compound & system & functional & shortest Os-F distance (center to ligand) [Å] & longest Os-F distance (center to ligand) [Å] & smallest F-Os-F angle [degrees] & largest F-Os-F angle [degrees] \\
\hline
gaseous OsF5⁻ & quintet, anion of: osmium pentafluoride & ωB97X-D3(BJ) & 1.903 & 2.043 & 90 & 170 \\